Simulation summary

HgMg3S3Te in R3m, on the lattice of HgCd3S3Te / HSE06 / computed smallest direct gap: 0.885 eV
ordered Zr0.5Hf0.5Ga2 in P6/mmm / PET-OMat-S (machine-learned potential) / lowest optical phonon at the zone centre (negative if imaginary): -36.43 cm⁻¹